We ran HSE on HfSb2 (P4/nmm) (remark: without LO-TO splitting) and found that its top zone-centre optical mode is 200 cm-1.
We ran r2SCAN+rVV10+SOC on Ca₄Cl₃FAt₄ (I4̄2m) and found that its volume per atom is 30.0 Å³/atom.
We ran GGA-PBEsol on Pd₃Pb (Pm3̄m) and found that its DOS within ~0.4 eV of E_F is 0.447 states/eV per atom, its polycrystalline shear modulus in the Voigt-Reuss-Hill approximation is 54.95 GPa, its polycrystalline Young's modulus (Hill) is 147.9 GPa, its single-crystal elastic constant C11 is 211.6 GPa, its single-crystal elastic constant C12 is 133.8 GPa and its single-crystal elastic constant C44 is 69.25 GPa.
We ran HISS on ScCu₂Zn (Fm3̄m) (on the lattice of ScAu2Zn) and found that its DOS within ~0.2 eV of E_F is 0.512 states/eV per atom and its average band velocity magnitude at E_F is 6.363 10⁵ m/s.
When LuZrGe (P4/nmm) is calculated with HSE, the theoretical band-gap energy is 0.00 eV.
When TiVAl₂ (P4/mmm) is calculated with r²SCAN, the ab-plane ρ × λ is 10.97 10⁻¹⁶ Ω m² and the out-of-plane (c-axis) ρλ product is 11.36 10⁻¹⁶ Ω m².
When scheelite LuNbO4 (I41/a) is calculated with HSE06+BSE (remark: doubtful), the ground-state direct-exciton binding energy is 0.788 eV, the optical gap (lowest bright exciton) is 4.952 eV and the 589 nm refractive index with excitonic contributions included is 2.245.
We ran SevenNet-0+D3(BJ) (machine-learned potential) on As₂OS₂ (P1) and found that its volume per atom is 19.7 Å³/atom.